DFT results

r²SCAN+rVV10 run on Ba6PdS5 (#12) finished: bulk modulus = 44 GPa
r²SCAN shifted to the HSE06 gap run on RbMn5S8 (P1) finished: RI (long-wavelength limit) = 3.21, optical dielectric constant = 10.3, real refractive index (589 nm) = 3.21, birefringence in the long-wavelength limit = 0.258, Δn(589 nm) = 0.714, photon energy at which the direct absorption coefficient reaches 1 μm⁻¹ = 1.16 eV
r²SCAN run on HfIrAl5 (P4/mmm) finished: Hf 5d projected DOS at the Fermi level (states/eV per Hf atom) = 0.69, Ir 5d projected DOS at the Fermi level (states/eV per Ir atom) = 0.26, Al 3p projected DOS at the Fermi level (states/eV per Al atom) = 0.18
HSE run on Ba3TiIr2O9 (#194) finished: magnitude of the largest Ir magnetic moment within atomic spheres = 0.51 Bohr magnetons
r²SCAN run on Fe4Pt5 (#139) finished: N(EF) including spin-orbit coupling = 0.75 per eV per atom, E_coh (SOC) = 5.14 eV per atom
r²SCAN shifted to the HSE06 gap run on SrP3N6H (#14) finished: RI (long-wavelength limit) = 1.92, optical dielectric constant = 3.67, real refractive index (589 nm) = 1.94, birefringence in the long-wavelength limit = 0.022, Δn(589 nm) = 0.023, Abbe coefficient = 49
r²SCAN run on Ni14AlSb (#123) finished: D(EF) = 1.12 per eV per atom
r²SCAN run on ZrTaC (#156) finished: Zr local moment = 0.10 Bohr magnetons, Ta local moment = 0.08 Bohr magnetons
r²SCAN run on CrSnO4 (#119) finished: magnetic transition temperature from mean-field theory (MFT) = 646 K, ΘCW = 643 K
r²SCAN run on Fe2Al3Si3 (P21/c) finished: average Bader charge of Fe = -1.84 e, average Bader charge of Al = 1.91 e, average Bader charge of Si = -0.68 e
r²SCAN+rVV10 run on Cs2RbUBr8 (P2/m) finished: hole effective mass perpendicular to the ab plane = 2.0 m_e, hole effective mass along the a axis = 10 m_e
r²SCAN run on AlTa3N4 (#221) finished: interband imaginary permittivity ε″ at 0.5 eV = 69, interband imaginary permittivity ε″ at 0.75 eV = 59, interband imaginary permittivity ε″ at 1 eV = 35, interband imaginary permittivity ε″ at 1.25 eV = 17, interband imaginary permittivity ε″ at 1.5 eV = 10, interband imaginary permittivity ε″ at 2 eV = 3.8